First-principles data

Q: What does HSE06 give for TmCuGe [P63/mmc] (remark: 4f levels left out)?
A: The computed E_gap is 0.00 eV.

Task: estimate the r2SCAN result for BaCaIr2N2 [P-4m2].
Answer: width of the energy range where the principal components of Re ε differ in sign 0.65 eV and mean imaginary part of the interband dielectric function from 800 to 2500 nm 16

Q: What does r²SCAN+rVV10 give for LiPb2SbSe4 [Imma]?
A: The D(EF) is 0.002 per eV per atom.

Q: What does r²SCAN+rVV10 give for LaBi2Sb2 [Cmcm]?
A: The La 5d electron count per atom (filled states) is 2.2, the La 4f electron count per atom (filled states) is 0.2, the centroid of the occupied La 4f PDOS (EF = 0) is -1.52 eV, the Bi 6s electron count per atom (filled states) is 1.9, the centroid of the occupied Bi 6s PDOS (EF = 0) is -11.04 eV and the Bi 6p electron count per atom (filled states) is 3.0.

Q: What does r2SCAN give for La4CuIn [C2/c]?
A: The La–Cu nearest-neighbor distance is 2.95 angstrom, the shortest La–La distance is 3.33 angstrom and the La–In nearest-neighbor distance is 3.36 angstrom.

Q: What does r2SCAN give for NaZn(SO4)F [C2/c]?
A: The computed volume deformation potential of the minimum direct band gap is -5.93 eV and the K is 68.9 GPa.

Q: What does r2SCAN give for ZrRu2Si2 [I4/mmm]?
A: The Ru–Si nearest-neighbor distance is 2.34 angstrom and the Zr–Ru nearest-neighbor distance is 3.10 angstrom.

Task: estimate the r2SCAN result for MgPd3Sn [C2/c].
Answer: interband contribution to ε2 at 3 eV 6.9 and interband contribution to ε2 at 5 eV 5.5

Q: What does r²SCAN shifted to the HSE06 gap give for BaYOsO6 [P312]?
A: The long-wavelength refractive index is 2.52, the high-frequency dielectric constant is 6.37, the RI at 589 nm is 1.53, the zero-frequency electronic birefringence Δn(0) is 0.402, the birefringence (λ = 589 nm) is 0.786 and the threshold energy for direct absorption of 1 per micrometer is 1.46 eV.

Task: estimate the r2SCAN result for YCo2Zn4 [I4/mmm].
Answer: incompressibility 112 GPa

Q: What does r²SCAN+U give for TaMoO5 [C2/c]?
A: The electric field gradient Vzz at Ta is 36.1 ×10²¹ V/m², the η of the EFG at Ta is 0.41, the magnitude of the Ta quadrupole coupling constant is 2769 MHz, the highest ν_NQR(Ta) is 583 MHz, the electric field gradient Vzz at Mo is 9.50 ×10²¹ V/m² and the η of the EFG at Mo is 0.36.

Task: estimate the r²SCAN shifted to the HSE06 gap result for benitoite-type BaSi4O9.
Answer: threshold energy for direct absorption of 1 per micrometer 7.61 eV, computed offset of the absorption onset above the band gap 1.42 eV, threshold energy for direct absorption of 10 per micrometer 8.72 eV, 589 nm absorption coefficient due to k-conserving transitions 0.00 per μm and ideal solar cell efficiency η (thickness L = 0.5 μm, direct absorption) 0.0 %

Q: What does r2SCAN give for CaLaMgTaO6 [Pc]?
A: The electron DOS effective mass is 2.5 m0, the 300 K effective density of conduction-band states NC is 9.7e+19 cm⁻³, the energy separation to the next conduction band is 0.14 eV, the effective mass (holes) is 7.4 m0, the mh* (DOS) is 13 m0 and the NV (300 K) is 1.1e+21 cm⁻³.

Task: estimate the r²SCAN+U result for Ta2MoO6 [P42/mnm].
Answer: magnitude of ms(Mo) with SOC 1.29 μB

Q: What does r2SCAN give for Ba2Pt6SbP [C2/m]?
A: The DOS at the Fermi level (SOC included) is 0.37 per eV per atom.

Q: What does r2SCAN give for Sr4Pd5PtP6 [Immm]?
A: The ρ × λ (worst axis) is 74.7 ×10⁻¹⁶ Ω m².

Q: What does r²SCAN shifted to the HSE06 gap give for RaGeN2 [Cmce]?
A: The threshold energy for direct absorption of 1 per micrometer is 3.47 eV, the computed offset of the absorption onset above the band gap is 0.39 eV, the threshold energy for direct absorption of 10 per micrometer is 4.29 eV, the 589 nm absorption coefficient due to k-conserving transitions is 0.00 per μm and the ideal solar cell efficiency η (thickness L = 0.5 μm, direct absorption) is 1.3 %.

Task: estimate the r²SCAN+rVV10 result for Ca4ScTe5 [I4/mmm].
Answer: atomic volume 30.3 Å³ per atom

Q: What does r²SCAN+rVV10 give for Rb2U3S6 [C2/m]?
A: The ΔHf is -1.79 eV/atom.

Task: estimate the r2SCAN result for Nb10Ge6B [P-31m].
Answer: optical dielectric constant (real part, 633 nm) -1.2 and imaginary dielectric function ε2(633 nm) 24

Task: estimate the r2SCAN result for Y3Mg2RhIr2Sn [Amm2].
Answer: incompressibility 102 GPa

Q: What does r2SCAN give for Ga6Al5 [C2/m]?
A: The avg. Bader vol. (Ga) is 20.7 Å3 and the avg. Bader vol. (Al) is 13.7 Å3.

Q: What does r²SCAN+rVV10 give for HI [C2/c]?
A: The electron DOS effective mass is 0.71 m0, the 300 K effective density of conduction-band states NC is 1.5e+19 cm⁻³, the energy separation to the next conduction band is 0.53 eV, the effective mass (holes) is 1.1 m0, the mh* (DOS) is 1.4 m0 and the NV (300 K) is 4.3e+19 cm⁻³.

Q: What does r2SCAN give for HfNiCuAl [P-3m1]?
A: The volume-normalized absorption cross section of a small nanosphere in water (400–700 nm) is 13 μm²/μm³ and the volume-normalized absorption cross section of a small nanosphere in water (700–1350 nm) is 6.7 μm²/μm³.

Q: What does r²SCAN + spin-orbit coupling give for MnPd7P2 [I4/mmm]?
A: The MCA constant is -0.16 MJ/m³, the MCA energy is -0.15 meV per magnetic atom and the spin magnetization is 0.36 T.

Q: What does r2SCAN give for Mn5As4 [I4/m]?
A: The incompressibility is 43 GPa.

Task: estimate the r2SCAN result for V4Mn3Ir [Pmmm].
Answer: color coordinate L* 77, CIE a* 2, b* 1 and colour coordinate C* (CIELAB) 2

Q: What does HSE06 give for NaNiF3 [Pnma]?
A: The computed E_gap is 6.27 eV.

Task: estimate the r2SCAN result for SrSbTeO6 [P-31c].
Answer: electron effective mass 1.20 m0

Q: What does r²SCAN+rVV10 give for SrLaAgSe2S [Cmcm]?
A: The second-order elastic constant C44 is 12.2 GPa, the second-order elastic constant C55 is 28.6 GPa and the second-order elastic constant C66 is 35.1 GPa.

Task: estimate the r²SCAN+U result for Mg3FeO4 [C2/m].
Answer: effective mass of electrons along the crystallographic b axis 0.39 m0, effective mass of electrons at an angle of 4° to [10−1] 0.40 m0 and effective electron mass at 31° to the ab-plane normal 0.47 m0

Task: estimate the r²SCAN+rVV10 result for Rb2LiLaBr6 [P21/c].
Answer: Li–Br nearest-neighbor distance 2.72 angstrom, La–Br nearest-neighbor distance 2.92 angstrom and Rb–Br nearest-neighbor distance 3.43 angstrom